We ran PBE0 on Sn7Si [P3m1] (+1.5% biaxial strain in the (0001) plane) (remark: doubtful) and found that its calculated smallest direct gap is 0.410 eV.